Calculated properties

Task: estimate the HSE06 result for single O adatom on a freestanding 1T-SnSe2 monolayer (remark: the same atoms are lower as another defect; not checked against measurements).
Answer: formation energy when neutral (from O2 gas) -0.52 eV

Task: estimate the r2SCAN+rVV10 result for the band of the umbrella of CH3 bonded to C (mixed with the wag of CH2 bonded to C and N; 4 modes per cell) at the reacting site after the step N-H* + Hf(NEtMe)4 → N-Hf(NEtMe)3* + HNEtMe on AlN(10-10), with one NH2 on each top Al and one H on each top N (0.9 nm² cell) (remark: noisy force constants; the product may have lower forms).
Answer: harmonic wavenumber of the band's lowest mode 1371 cm-1 and harmonic wavenumber of the band's highest mode 1391 cm-1

Task: estimate the HISS result for C in an interstitial position (C_i) in corundum (alumina) (net spin 0 μB at charge +4 and 1 μB at charge +3, in a metastable form at charge +4) (remark: the same atoms are lower as another defect; an unsure charge correction; such values missed their lab check).
Answer: vertical emission energy if radiative (electron capture at charge +4) 4.52 eV, vertical photoionization energy (electron release from charge +3) 9.24 eV, vertical emission energy if radiative (hole capture at charge +3) 0.21 eV and vertical photoionization energy (hole release from charge +4) 4.92 eV

Q: What does r²SCAN give for an O atom (neighbours Zn at 1.98 Å (which has 4 O), Zn at 2.00 Å (4 O), In at 2.17 Å (6 O), In at 2.22 Å (5 O); 2.65 Å from the defect) at interstitial H (charge -1; as H on metal; nearest metals In at 1.8 Å, Ga at 2.2 Å, Ga at 2.7 Å, Zn at 3.1 Å and In at 3.1 Å) in non-crystalline In–Ga–Zn oxide with [In]:[Ga]:[Zn] = 1:2:1 (remark: such values missed their lab check; a learned potential made the glass; usually not the lowest form at this charge)?
A: The quadrupole coupling C_Q of ¹⁷O is 2.70 MHz and the field-gradient asymmetry η is 0.35.

Q: What does PBE0-D3(BJ)//ωB97X-D3(BJ) give for the gas-phase dissociative ionization e⁻ + SiH2MeCl → SiHMeCl + H⁺ + 2 e⁻ (remark: not checked against measurements)?
A: The thermochemical threshold energy at 0 K is 17.36 eV.

Q: What does harmonic transition-state theory on rev-vdW-DF2 give for the elementary step CH3CH* → CH3C* + H* on β-Mo2N(001) (Mo/N termination) (remark: this method missed its lab check on barriers)?
A: The log10 of the forward rate constant in s⁻¹ (200 °C) is 13.0, the log10 of the forward rate constant in s⁻¹ (300 °C) is 13.1, the log10 of the forward rate constant in s⁻¹ (400 °C) is 13.1 and the log10 of the backward rate constant in s⁻¹ (300 °C, per site at unit coverages) is 6.7.

Task: estimate the r2SCAN on r2SCAN+rVV10 geometries result for the reaction Si-CH3 + H2O → Si-OH + CH4 of one molecule with one Si-CH3 bond in non-crystalline SiC hydrogenated to 42 at.% H (cell formula Si40C44H60) (at one 1.89 Å bond picked as typical, with the attacked Si bonded to 4 C, and the leaving C to 3 H and 1 Si at angles of 104°, 109° and 122° to the bond) (remark: the same calculation in r2SCAN+rVV10 missed its lab check on reaction energies; the glass is a bond-switching model).
Answer: reaction energy (from the free gas and the empty glass, with the by-product removed to the gas, negative if favourable) -1.42 eV

Task: estimate the r²SCAN result for V_O + F near the interface of a-HfO2 on a-InGa3Zn2O8 (0.7 Å into the amorphous InGa3Zn2O8 from interface 2) (remark: one site in one model; a lower structure may be missing; not checked against measurements).
Answer: binding energy (positive if bound) relative to interstitial F 5.4 Å into the amorphous InGa3Zn2O8 (Fermi level at the VBM of amorphous InGa3Zn2O8) 0.34 eV, binding energy (positive if bound) relative to interstitial F 5.4 Å into the amorphous InGa3Zn2O8 (Fermi level at mid-gap of amorphous InGa3Zn2O8) 1.78 eV and binding energy (positive if bound) relative to interstitial F 5.4 Å into the amorphous InGa3Zn2O8 (Fermi level at the CBM of amorphous InGa3Zn2O8) 1.78 eV

Q: What does PBEsol ΔSCF on r2SCAN+rVV10 geometries give for a C atom (bonded to 2 H, C and Al; C-C 1.53 Å, C-Al 1.97 Å) of intact adsorbed AlEt3 on Mo(110), with half a layer of O in threefold hollows (2×1) (coverage 0.89 per nm²) (remark: its lab check passed, but had no case like this; at best metastable, as a reacted form is lower)?
A: The core-level C 1s binding energy (from the Fermi level, calibrated to one measured line) is 283.30 eV.

Task: estimate the r2SCAN ΔSCF result for amorphous InGaZnO4 of low density (5.53 g/cm³) (defect-free, quenched sample 1) (remark: such values missed their lab check; a learned potential made the glass).
Answer: change in the mean binding-energy difference O 1s less In 3d (relative to crystalline In2O3) 0.02 eV, change in the mean binding-energy difference O 1s less Ga 2p (relative to crystalline β-Ga2O3) -0.39 eV and change in the mean binding-energy difference O 1s less Zn 2p (relative to crystalline ZnO) -0.45 eV

Task: estimate the LC-ωPBE-D3(BJ)/SMD//B3LYP-D4 result for the aqueous-phase reaction [Ga(OH)3(NH2)]⁻ + HCl → [GaCl(OH)3]⁻ + NH3 (undissociated molecules at 1 mol/L in pure water, no explicit solvent) (remark: checked against only a few measurements).
Answer: Gibbs energy of reaction at 25 °C -125.5 kJ/mol

Task: estimate the TASK result for V_O + S near the interface of a-HfO2 on a-In2O3 (0.6 Å into the amorphous In2O3 from interface 1) (remark: one site in one model; one charge is only metastable; the glass itself may hold the carrier; includes a wider rearrangement of the stack; the same calculation in HSE06 missed its lab check).
Answer: transition level above valence band of amorphous In2O3 (+3/+2) -0.02 eV

Task: estimate the PBEsol result for vacancy-mediated B diffusion on the Si sublattice in fluorite-type nickel disilicide (path: the lowest for long-range travel) (remark: not checked against measurements).
Answer: lowest principal value of the saddle's elastic dipole less the ground state's orientation average (positive if it expands the crystal) -4.0 eV, middle principal value of the saddle's elastic dipole less the ground state's orientation average (positive if it expands the crystal) -2.6 eV and highest principal value of the saddle's elastic dipole less the ground state's orientation average (positive if it expands the crystal) 4.1 eV

Task: estimate the PBE0-D3(BJ)//ωB97X-D3(BJ) result for the gas-phase dissociative electron attachment e⁻ + Si(OMe)4 → Si(OMe)3⁻ + OCH3 (remark: not checked against measurements).
Answer: thermochemical threshold energy at 0 K 3.71 eV

Q: What does r²SCAN give for SiO2 (P3121) (α-quartz structure, in shear on (01-11) along [2-1-10], other stresses relaxed) (remark: the indices depend on the axes' setting, which may be turned 180° about c from the usual one)?
A: The shortest Si-O distance (among the unstrained crystal's neighbours, at the highest stress) is 1.59 Å and the longest Si-O distance (among the unstrained crystal's neighbours, at the highest stress) is 1.67 Å.

Task: estimate the LDA result for the P21/c monoclinic phase of ZrO2 with Ti dopants occupying 6.25% of cation sites (clamped to the polar phase's (001) plane at -1% biaxial strain, in its own lowest orientation, one quasi-random Zr30Ti2O64 cell) (remark: not checked against measurements).
Answer: energy relative to the polar Pca21 film -35.5 meV per formula unit